| formula | symmetry | method | result |
|---|---|---|---|
| Y2MgF8 | C2/m | hybrid DFT (HSE06) | calculated Eg^dir 9.57 eV; bandgap calculated with spin–orbit coupling (SOC) 9.57 eV |
| KNpH2F8 | P-1 | r²SCAN+rVV10 shifted to the HSE06 gap | index of refraction at 589 nm along a principal axis tilted 39° from a 1.46; index of refraction at 40° to the b-axis for a wavelength of 589 nm 1.51; principal refractive index at 589 nm (axis inclined 43° to c) 1.54 |
| Sr5Zn4In | P4/mmm | DFT (r2SCAN) | real part ε1 of the complex permittivity for 633 nm light -7.7; ε2 at 633 nm 13 |
| Ba2Ca2BiSbO | I4mm | hybrid DFT (HSE06) | calculated VBM–CBM gap 0.89 eV |
| CeHSe | P63/mmc | DFT (r2SCAN) | band center ε_4p − E_VBM of occupied Se states -3.23 eV |
| CsRb2Ge2Br7 | C2/m | hybrid DFT (HSE06) | calculated VBM–CBM gap 1.60 eV |
| TiPdCu2Zn | P21/m | DFT (r2SCAN) | Ti 3d projected DOS at the Fermi level (states/eV per Ti atom) 1.46; Pd 4d projected DOS at the Fermi level (states/eV per Pd atom) 0.17; Cu 3d projected DOS at the Fermi level (states/eV per Cu atom) 0.11; Zn 3d projected DOS at the Fermi level (states/eV per Zn atom) 0.016 |
| Ba2Ir3O8 | C2/m | r²SCAN shifted to the HSE06 gap | calculated energy difference ΔE (absorption onset minus band gap) 0.00 eV; energy at which direct absorption first reaches 10 per micrometre 1.48 eV; optical absorption coefficient for vertical transitions at a wavelength of 589 nm 38 per μm; maximum theoretical PV efficiency for a 0.5-micrometer-thick absorber (direct absorption only) 33.4 % |
| La5InTe4 | I4/m | r²SCAN+rVV10 | mean La Bader volume 25.2 Å3; mean In Bader volume 44.0 Å3; mean Te Bader volume 43.0 Å3 |
| Ti3CAs | Cmcm | DFT (r2SCAN) | elastic constant C44 106 GPa; elastic constant C55 133 GPa; elastic constant C66 146 GPa |
| Eu2Os3B5 | C2 | DFT (r2SCAN) | magnitude of ms(Eu) with SOC 6.57 Bohr magnetons |
| SrPdGe2 | R-3m | DFT (r2SCAN) | mean Sr Bader volume 19.7 Å3; mean Pd Bader volume 22.0 Å3; mean Ge Bader volume 23.1 Å3 |
| CoNiPd2 | P4/mmm | DFT (r2SCAN) | reflectivity for light of wavelength 450 nm 63 %; reflectivity for light of wavelength 550 nm 71 %; reflectivity for light of wavelength 633 nm 72 %; reflectivity for light of wavelength 650 nm 72 % |
| W2Ru6B | Fm-3m | DFT (r2SCAN) | reflectivity for light of wavelength 450 nm 63 %; reflectivity for light of wavelength 550 nm 69 %; reflectivity for light of wavelength 633 nm 68 %; reflectivity for light of wavelength 650 nm 69 % |
| Bi4Se3S3 | Pmc21 | r²SCAN+rVV10 shifted to the HSE06 gap | refractive index n (λ → ∞) 3.68; electronic part of the relative permittivity (εel) 13.5; RI at 589 nm 4.88; optical anisotropy Δn in the long-wavelength limit 0.346; optical birefringence at 589 nm 0.587; energy at which direct absorption first reaches 1 per micrometre 1.91 eV |
| YScZn4 | Immm | DFT (r2SCAN) | mean Y Bader volume 15.9 Å3; mean Sc Bader volume 12.4 Å3; mean Zn Bader volume 20.8 Å3 |
| Y2Bi2O7 | Fd-3m | hybrid DFT (HSE06) | calculated VBM–CBM gap 0.00 eV |
| Na2MnFeO4 | P2/m | r²SCAN+U | Mn–O nearest-neighbor distance 1.92 angstrom; Fe–O nearest-neighbor distance 1.98 angstrom; Na–O nearest-neighbor distance 2.32 angstrom |
| LaLuS3 | Cmcm | hybrid DFT (HSE06) | calculated VBM–CBM gap 1.54 eV |
| Mg5PtZn4 | P4/mmm | DFT (r2SCAN) | volumetric mass density 5.67 g/cm3 |
| La2Pm3PuN6 | C2/m | DFT (r2SCAN) | density of states at the Fermi level with spin-orbit coupling 0.30 per eV per atom |
| Ba2Pd2Sn | Immm | DFT (r2SCAN) | E_form -0.71 eV per atom |
| Ba2Pd4In3Bi | P-4m2 | DFT (r2SCAN) | unscreened Drude ħω_p 3.81 eV; minimum unscreened ħω_p over polarizations 2.21 eV; lowest plasmon energy ħω_pl 10.17 eV; localized surface plasmon resonance quality factor −ε1/ε2 at 633 nm 1.3; solar absorptance αs (opaque) 35 %; VLT (10 nm film) 46 % |
| Tl2SbBr5 | C2 | r²SCAN+rVV10 | Br 4p orbital occupancy per atom 5.3; band center ε_4p − E_VBM of occupied Br states -2.00 eV |